Calculated properties

Compound; Case; Functional; Remark; ⟨φ⟩_top − ⟨φ⟩_bottom (layer averages of the electrostatic potential at the atoms) [mV]
bilayer In2S3 in the α-In2Se3 structure with oppositely polarized layers (octahedral sides inward, AbBcA BaCcB stacking); biaxial strain of +2%, stacking sequence read from the bottom up, capital letters denote anions; HSE06 on r2SCAN+rVV10 geometries; not checked against measurements; -21.1